compound & space group & theory & spectral width of the indefinite-permittivity range [eV] & mean imaginary part of the interband dielectric function from 800 to 2500 nm \\
\hline
Zn2Cu3La & Cmmm & DFT (r2SCAN) & 0.00 & 51 \\
AlGa2Au4Sr & R-3m & DFT (r2SCAN) & 0.00 & 46 \\
ZnCuSc4 & P4/mmm & DFT (r2SCAN) & 0.00 & 31 \\
LaBa3Te4 & Cmmm & r²SCAN+rVV10 & 0.00 & 1.1 \\
ordered SrPt2Sn1.5Si0.5 & P-4m2 & DFT (r2SCAN) & 0.00 & 38 \\
Ga3Ni5Ba & Cmcm & DFT (r2SCAN) & 0.00 & 47 \\
Cr3V4 & R-3m & DFT (r2SCAN) & 0.00 & 44 \\
Co2NdB2 & P21/c & DFT (r2SCAN) & 0.00 & 35 \\
GaNi5B & P4/mmm & DFT (r2SCAN) & 0.00 & 43 \\
Al3IrZr2 & R-3m & DFT (r2SCAN) & 0.00 & 40 \\
Mo3W4V & Immm & DFT (r2SCAN) & 0.00 & 28 \\
Ga2Pt8LaCa & P6/mmm & DFT (r2SCAN) & 0.00 & 42 \\
BiSnBa & Cmcm & r²SCAN+rVV10 & 0.00 & 32 \\
CoZn13 & C2/m & DFT (r2SCAN) & 0.00 & 43 \\
Al4CuNi3Y2 & P-4m2 & DFT (r2SCAN) & 0.00 & 32 \\
La2ScPd4Ga3 & P-4m2 & DFT (r2SCAN) & 0.00 & 41 \\
CdCuLa2As2O2 & P-4m2 & DFT (r2SCAN) & 0.51 & 5.3 \\
Au3Sb2Te2 & P-1 & r²SCAN+rVV10 & 0.00 & 33 \\
Al7Ag5La & Imm2 & DFT (r2SCAN) & 0.00 & 37 \\
AgCaSr & C2/m & DFT (r2SCAN) & 0.00 & 20 \\
Zn7NiLa2 & P-4m2 & DFT (r2SCAN) & 0.00 & 43 \\
Ni4Nb9Si & I4/mcm & DFT (r2SCAN) & 0.00 & 75 \\
AlZnAgCu & P4mm & DFT (r2SCAN) & 0.00 & 25 \\
SnHgSr & P63mc & DFT (r2SCAN) & 0.00 & 18 \\
ScZr2TiO & P4/mmm & DFT (r2SCAN) & 0.00 & 42 \\
La3Fe & P-1 & DFT (r2SCAN) & 0.00 & 39 \\
AlZnPt2 & I4/mmm & DFT (r2SCAN) & 0.00 & 13 \\
CuPd6Se2 & Fmmm & DFT (r2SCAN) & 0.00 & 44 \\
SnIn3Ag4Ba2 & P-4m2 & DFT (r2SCAN) & 0.00 & 37 \\
Cu2PtMg3 & P-3m1 & DFT (r2SCAN) & 0.00 & 30 \\
AlPt15Mg4 & P4/mmm & DFT (r2SCAN) & 0.00 & 34 \\
Ag12Sr & I4/mmm & DFT (r2SCAN) & 0.00 & 40 \\